1. Ta4W3Ir (#47), Zr(Ta) defect (next to 2 Ir and 6 W), site fraction 1/16: DFT-r2SCAN energy of substitution 0.47 eV